Calculated properties

Within RPBE, hydrogen at the Σ13 (320)[001] symmetric tilt boundary of face-centered cubic Cu (solute coverage of one atom per 0.69 nm²) (remark: the same calculation in r2SCAN missed its lab check) is found to have a solute binding energy at the most stable site relative to an interstitial site in bulk Cu, negative if bound of -0.19 eV.